Calculated properties

[r²SCAN] MoMn3B4 in Pm: shear modulus G = 183 GPa, modulus of elasticity = 439 GPa
[r²SCAN] Hf2TaSi2 in P4/mbm: shear modulus G = 122 GPa, modulus of elasticity = 297 GPa